{"compound": "amorphous SiOCN with 11% H (modelled as Si40O40N18C10H14)", "system": "reaction Si-O + HCl → Si-Cl + H-O of one molecule with one Si-O bond, at one 1.62 Å bond picked as typical, with the attacked Si bonded to 3 O and 1 N, and the leaving O to 2 Si at an angle of 120° to the bond, at the transition state", "method": "r²SCAN+rVV10", "remark": "the glass is a bond-switching model; the attacked bond doesn't fully break; a higher saddle may lie on the way", "distance between the attacked Si and the leaving O [Å]": 1.78, "distance between the attacked Si and the Cl of the molecule [Å]": 2.80, "Cl(molecule)–H(transferred) distance [Å]": 3.57, "distance between the leaving O and the transferred H [Å]": 0.98}
{"compound": "amorphous InGaZnO4 (cooled at 270 K/ps)", "system": "O atom (bonded to 3 In and 1 Ga; 3.03 Å from the defect) at an O vacancy with one H 4.0 Å away (charge -1; as H on metal; the missing O was bonded to 2 In and 1 Ga; the metals nearest to the vacant site are Zn at 1.7 Å, In at 2.0 Å, In at 2.5 Å, Zn at 3.0 Å and Ga at 3.5 Å)", "method": "r2SCAN", "remark": "such values missed their lab check; a learned potential made the glass; it may ionize in a larger cell; metals trap two of the electrons, and in HSE06 such forms are almost never as stable as charge +1", "¹⁷O NMR quadrupolar coupling parameter C_Q [MHz]": -2.44, "EFG asymmetry parameter η": 0.64}
{"compound": "the gas-phase protolysis TaCp(CO)4 + N2H4 → Ta(NH2NH)(CO)4 + CpH", "method": "ωB97M-V//ωB97X-D3(BJ)", "remark": "this method missed its lab check on activation energies", "enthalpic barrier at 298 K from infinitely separated reactants along the singlet reaction path [kJ/mol]": 136.0}
{"compound": "heavily doped ZnTe (F-43m) with 1.56% substitution of Zn by Ga ([Ga] = 2.8×10²⁰ cm⁻³)", "system": "neutral dopants in a periodic supercell, lattice constants fixed at the undoped r2SCAN+rVV10 values, without SOC", "method": "LAK on r²SCAN geometries", "remark": "not checked against measurements", "calculated average majority-spin in-gap impurity band energy relative to the VBM [eV]": 1.60, "calculated lower edge of the majority-spin in-gap impurity band relative to the VBM [eV]": 1.37, "calculated height of the majority-spin in-gap dopant band top above the VB edge [eV]": 1.66, "occupancy of the majority-spin in-gap impurity band [%]": 100, "in-gap IB weight on Ga (majority spin, ↑) [%]": 30, "contribution of the atoms neighboring Ga to the majority-spin in-gap impurity band [%]": 50}
{"compound": "m-hafnia", "system": "Ta–C complex (TaHf–CO), q = -2, S = 1/2, 4-fold coordinated O site with a mean Hf–O distance of 2.20 Å, approximate C1 symmetry", "method": "DD-PBE0 on HSE06 geometries", "sum of C atomic spin populations [electrons]": 0.01, "sum of Hf atomic spin populations [electrons]": 0.15, "sum of O atomic spin populations [electrons]": 0.24, "sum of Ta atomic spin populations [electrons]": 0.60}
{"compound": "aqueous conversion of [Fe(C2H3O2)2(H2O)4] (octahedral, quintet, ligand bound by 2 carboxyl O) to [Fe(C2H3O2)2(H2O)2] (octahedral, quintet, ligand bound by 4 carboxyl O)", "system": "balanced by liquid water; ligand, in any protonation state: acetate", "method": "LC-ωPBE-D3(BJ)/SMD//B3LYP-D4 with no outer waters", "remark": "not checked against measurements", "standard Gibbs free energy change at 25 °C [kJ/mol]": -9.7}
{"compound": "AlN:Mg,Ti (16.7 and 16.7 cat%, respectively), layered hexagonal structure with the layers fixed flat", "system": "epitaxially strained to the (0001) plane of the wurtzite phase at +1% biaxial strain, single Al₃₂Mg₈Ti₈N₄₈ SQS", "method": "LDA", "remark": "not checked against measurements", "relative energy (wurtzite film = 0) [meV per formula unit]": 146.2}
{"compound": "gas-phase ligand-exchange reaction GeH₄ + TiCl₄ → GeH₃Cl + TiHCl₃", "method": "transition-state theory with Eckart tunneling on PW6B95-D3(BJ)//ωB97X-D3(BJ)", "remark": "not checked against measurements", "log10(k∞/cm³ molecule⁻¹ s⁻¹) at 100 °C": -31.9, "log10(k∞/cm³ molecule⁻¹ s⁻¹) at 200 °C": -27.9, "log10(k∞/cm³ molecule⁻¹ s⁻¹) at 300 °C": -25.2, "log10(k∞/cm³ molecule⁻¹ s⁻¹) at 400 °C": -23.3}
{"compound": "•Ge≡O3 defect near the GeO₂/Ge(001) interface", "system": "3.7 Å into the amorphous GeO2 from interface 2, total charge 0, reaction: Ge• + H2O → Ge-OH + H", "method": "HSE06", "remark": "one path at one site in one model; the released atom ends up bonded, not free; not checked against measurements", "transition-state energy relative to the isolated neutral dangling bond and gas-phase H₂O [eV]": 1.59, "final-state energy on the reaction path, measured from the unreacted neutral dangling bond and isolated H₂O [eV]": -0.02}
{"compound": "a-InGaZnO (In:Ga:Zn = 1:3:2)", "system": "O atom (bonded to 2 In and 1 Ga; 3.54 Å from the defect) at interstitial H (charge +1; as a hydroxyl; nearest metals Ga at 2.4 Å, Ga at 2.5 Å, Ga at 2.5 Å, Zn at 2.6 Å and In at 3.1 Å)", "method": "HSE06 on r²SCAN geometries", "remark": "such values missed their lab check; a learned potential made the glass", "¹⁷O NMR quadrupolar coupling parameter C_Q [MHz]": 5.18}
{"compound": "a-InGaZnO (In:Ga:Zn = 2:1:1)", "system": "In atom (bonded to 6 O; 2.50 Å from the defect) at interstitial H (charge -1; as a hydroxyl; nearest metals Ga at 2.4 Å, In at 2.5 Å, Ga at 2.7 Å, Zn at 2.7 Å and In at 2.7 Å)", "method": "HSE06 on r²SCAN geometries", "remark": "such values missed their lab check, which had only other elements; a learned potential made the glass; metals trap two of the electrons, and in HSE06 such forms are almost never as stable as charge +1; includes a lasting rearrangement of the glass", "C_Q(¹¹⁵In) [MHz]": -79}
{"compound": "bare zinc-blende ZnS(110)", "system": "surface Zn atom (bonded to 3 S, and to O of the adsorbate; 0.3 Å below the adsorbate-free surface's top heavy atom) beside intact adsorbed EtOH, at a coverage of 0.82/nm²", "method": "r²SCAN ΔSCF on r²SCAN+rVV10 geometries", "remark": "its lab check passed, but had no case like this; its calibration, in a metal, may not carry over", "binding energy Eb of the zinc 2p3/2 level with respect to the vacuum level of the surface without adsorbates (calibrated to one measured line) [eV]": 1027.12}
{"compound": "aluminum nitride", "system": "Sb substituting for N (SbN), charge +1, spin 1/2, about C3v symmetry, nucleus: Al with 4 N at 1.88 to 1.90 Å, 3.56 Å from the atom with the most spin, mean of 6 alike", "method": "DD-PBE0 on HSE06 geometries", "e²qQ/h of ²⁷Al [MHz]": 2.16, "integrated spin magnetization in the atom's Voronoi volume [electrons]": 0.000}
{"compound": "(101)-oriented α-cristobalite SiO₂ with a single-silanol surface concentration of 4.9 × 10¹⁴ cm⁻²", "system": "surface O atom (bonded to H and Si, and to In of the adsorbate; donating an H bond to O; 0.1 Å below the adsorbate-free surface's top heavy atom) beside the adsorbed product of the step O-InCl2* + Sb(SiMe3)3 → O-InCl(Sb(SiMe3)2)* + SiMe3Cl (earlier: InCl3 monomer binds at O-H and loses Cl as HCl), at a coverage of 0.61/nm²", "method": "r²SCAN on r²SCAN+rVV10 geometries", "remark": "the product may have lower forms", "ground-state Bader charge of O [e]": -1.47}
{"compound": "Mg diffusion along the coincidence interface of Mo(001) with TiN(001)", "system": "surface cell ratio 8:9, misorientation 45°, ε1 = -0.7% and ε2 = -0.7% in TiN", "method": "r2SCAN", "remark": "this method missed its lab check; an idealized interface", "activation enthalpy of diffusion in the [010] direction, including any defect formation enthalpy [eV]": 2.25, "activation enthalpy of diffusion in the [1̄00] direction, including any defect formation enthalpy [eV]": 2.25, "minimum activation energy over directions, referenced to bulk diffusion [eV]": -2.06, "activation energy in the easiest direction minus the bulk value, plus the segregation energy [eV]": -2.84}
{"compound": "gallium(III) nitride", "space_group": "P6₃mc, hexagonal", "system": "struck Ga lattice atom, WZ, PKA coordinated by 4 N, 192 atoms, 0 K, [0.91 -0.22 -0.69 -1] recoil, 48° to a PKA→bonded neighbor vector, impact parameter b = 0.9 Å for N 4.5 Å downrange, single run, E_PKA = 29.7 eV", "method": "r²SCAN molecular dynamics", "time of maximum E_pot [fs]": 97.5, "PKA displacement at the potential energy maximum [Å]": 3.44, "closest approach between any two gallium atoms in the cell [Å]": 1.79, "Ga–N distance of closest approach in the simulation cell [Å]": 1.61, "closest approach between any two nitrogen atoms in the cell [Å]": 2.45}
{"compound": "reaction Rh(CH3C(O)CHC(CH2)O)(cod)* → Rh(cod)* + CH3C(O)CHC(CH2)O* on Rh(100)", "system": "cod: 1,5-cyclooctadiene", "method": "harmonic transition-state theory on optB88-vdW//rev-vdW-DF2", "remark": "the same calculation in rev-vdW-DF2 missed its lab check on barriers; a bond is so stretched that an adsorbate may be little more than its pieces; the saddle has no imaginary mode on a rigid slab; the barrier may be too low, as DFT didn't follow the whole path", "lg(k_fwd/s⁻¹) at 200 °C": 7.9, "lg(k_fwd/s⁻¹) at 300 °C": 8.8, "lg(k_fwd/s⁻¹) at 400 °C": 9.3}
{"compound": "Cu(CH3N(CH2)CH2CH(CH3)O) adsorbed on Al/Cu-terminated θ-CuAl2(101)", "method": "rev-vdW-DF2", "remark": "this method missed its lab check; the surface itself rearranges", "formation energy relative to Cu(s), CH₄(g), NH₃(g), H₂O(g) and H₂(g) [eV]": 3.08}
{"compound": "HfO₂/SiO₂ on silicon(001) (model 2)", "system": "O atom (bonded to 2 Si at 1.63 to 1.64 Å with an angle of 149°; 2.0 Å from the defect's centre; at the Si/SiO2 interface at the channel's upper face) at a Si dangling bond (backed by two Si and one O) with added F (charge 0; 0.1 Å into the amorphous SiO2 from the Si/SiO2 interface at the channel's upper face) in a stack", "method": "PBEsol ΔSCF on HSE06 geometries", "remark": "atoms' shifts narrowly missed their lab check; one small model of the interface", "XPS binding-energy shift of O 1s from the same atom's defect-free value [eV]": 0.14, "initial-state part of the defect-induced O 1s BE shift (same atom, with vs. without the defect) [eV]": 0.11, "final-state term of ΔEB(O 1s) relative to the same atom in the defect-free model [eV]": 0.03}
{"compound": "aqueous conversion of [Cu(C2H3O3)(H2O)] (distorted T-shaped, singlet, ligand bound by 1 alcohol OH and 1 carboxyl O, protonated at coordinated alcohol O) to [Cu(C2H3O3)(H2O)2] (T-shaped, singlet, ligand bound by 1 carboxyl O, protonated at alcohol O)", "system": "balanced by liquid water; ligand, in any protonation state: glycolate", "method": "r²SCAN-D4/SMD//B3LYP-D4 with no outer waters", "remark": "not checked against measurements", "standard Gibbs free energy change at 25 °C [kJ/mol]": -2.8}
{"compound": "amorphous oxide of In and Ga in the atomic ratio 3:1", "system": "O atom (neighbours Ga at 1.88 Å (which has 4 O), Ga at 1.89 Å (4 O), In at 2.23 Å (6 O)), non-defective cell, melt-quench realization 5, spectrum broadened by 1 eV, photon energies calibrated using the experimental ZnO peak", "method": "r²SCAN with half a core hole", "remark": "not checked against measurements; a learned potential made the glass", "σ_peak (O K-edge absorption, 1st of 2 peaks) [Mb]": 1.24, "O K-edge XAS peak cross-section (peak 2 of 2) [Mb]": 0.80}
{"compound": "(0001) face of beta-Si₃N₄ bearing 6.0 fluorine atoms and 6.0 NH groups per square nanometer", "system": "etch step (*N)2(*NH)SiF + COF2(g) → (*N)2SiF2 + *NH(COF) (COF2 breaking the Si-N back bond (to *NH)), 1.50 nm² slab model", "method": "HSE06-D3(BJ)//r²SCAN+rVV10 with a ωB97M-V cluster correction", "remark": "r2SCAN+rVV10 missed its lab check on barriers", "activation energy from the adsorbed state [eV]": 2.77, "ΔETS vs. isolated reactants [eV]": 2.48, "backward barrier [eV]": 0.80, "overall energy barrier (largest rise from any state to a later one) [eV]": 2.77}
{"compound": "single adatom of Ru on the Cu(100) substrate capped with one pseudomorphic Zn layer", "method": "RPBE", "remark": "not checked against measurements; the adatom is metastable, as it's lower once it enters or rearranges the surface; the adatom is partly embedded, or the surface buckles under it; probably depends on the cell's size; functionals disagree on its spin; the added element's arrangement is assumed", "exchange diffusion barrier with a surface atom [eV]": 0.422}
{"compound": "monoclinic zirconium dioxide", "system": "Ga–Ga complex (GaZr–GaZr), most favourable atomic arrangement for each defect charge", "method": "DD-r²SCAN", "remark": "not checked against measurements", "lowest principal value of the elastic dipole tensor for q = -2, EF = E_VBM (positive = expansive) [eV]": -15.2, "intermediate principal double-force moment of the defect (elastic dipole, positive = expansive), charge -2, Fermi level at the top of the valence band [eV]": -0.3, "most positive principal value of the elastic dipole tensor for charge state -2, Fermi level pinned at the VBM (positive for an expansive defect) [eV]": 2.2}